We ran r2SCAN on LiMgCuSn (space group F-43m) (remark: doubtful: two programs disagree under PBEsol) and found that its intrinsic resistivity at 300 K is 14.2 μΩ·cm. We ran r2SCAN on C1 Hf1 Ru1 W1 (space group P-6m2) (at the lattice parameters of TiWRuC) and found that its intrinsic resistivity at 300 K is 21.8 μΩ·cm. We ran r2SCAN on Al5 Ir1 Ni2 Ru2 (space group P4mm) (+3% strain applied along the [100] axis) and found that its intrinsic resistivity at 300 K is 12.7 μΩ·cm. We ran r2SCAN on Ta1 Ti1 W6 (space group P4/mmm) and found that its intrinsic resistivity at 300 K is 5.6 μΩ·cm. When C2 Ta1 Zr1 (space group P4mm) is calculated with PBEsol, the intrinsic resistivity at 300 K is 22.4 μΩ·cm. When PtPdAgAl (space group P4mm) is calculated with PBEsol, the intrinsic resistivity at 300 K is 3.9 μΩ·cm. We ran r2SCAN on Ti3TaAl4 (space group C2) and found that its intrinsic resistivity at 300 K is 116.7 μΩ·cm. We ran r2SCAN on MoN (molybdenum mononitride) (space group P6_3/mmc) (pressure: 4.5 GPa) and found that its intrinsic resistivity at 300 K is 16.8 μΩ·cm. When unstrained ZrN (rock-salt, Fm-3m) is measured, the resistivity is 13.6 μΩ cm (bulk, approximate). When rock-salt zirconium nitride (space group Fm-3m) (+1.5% (111) biaxial strain) is calculated with PBEsol, the intrinsic resistivity at 300 K is 12.2 μΩ·cm. We ran r2SCAN on Mo5 Nb1 Ti2 (space group C2/m) and found that its intrinsic resistivity at 300 K is 14.1 μΩ·cm. When MgZrPdZn (space group F-43m) is calculated with PBEsol, the intrinsic resistivity at 300 K is 32.9 μΩ·cm. We ran r2SCAN on B1 Mg1 Ni3 (space group Pm-3m) and found that its intrinsic resistivity at 300 K is 59.1 μΩ·cm. When Ca1 Lu1 S2 (space group R-3m) is calculated with PBEsol, the intrinsic resistivity at 300 K is 17.6 μΩ·cm. We ran PBEsol on Ta3Mo (space group Cmcm) and found that its intrinsic resistivity at 300 K is 14.3 μΩ·cm. We ran PBEsol on ZrHf2W (space group P4/mmm) (remark: doubtful) and found that its intrinsic resistivity at 300 K is 53.8 μΩ·cm. We ran PBEsol on Al2 C1 N1 Ta4 (space group P-3m1) and found that its intrinsic resistivity at 300 K is 19.5 μΩ·cm. We ran r2SCAN on Ba1 Cu2 Ge2 Sc1 (space group P-3m1) and found that its intrinsic resistivity at 300 K is 31.4 μΩ·cm. We ran PBEsol on B4 Ti1 Y1 (space group Immm) and found that its intrinsic resistivity at 300 K is 10.7 μΩ·cm. We ran PBEsol on Ti2NiAl8 (space group P4/mmm) (on the lattice of Zr2NiAl8) and found that its intrinsic resistivity at 300 K is 34.9 μΩ·cm. We ran PBEsol on Hf1 Pd1 Ta1 Ti1 (space group P4mm) and found that its intrinsic resistivity at 300 K is 26.1 μΩ·cm. When Au1 Sn1 Sr1 Zn2 (space group Imm2) is calculated with PBEsol, the intrinsic resistivity at 300 K is 21.1 μΩ·cm. We ran PBEsol on Ag1 Cu1 O2 (space group Pmmm) and found that its intrinsic resistivity at 300 K is 48.9 μΩ·cm. We ran r2SCAN on Au1 La1 Si1 (space group Pmma) and found that its intrinsic resistivity at 300 K is 47.7 μΩ·cm. We ran PBEsol on Ni1 Si1 Ti1 (space group P4/nmm) (at the lattice parameters of ZrNiSi) and found that its intrinsic resistivity at 300 K is 47.6 μΩ·cm.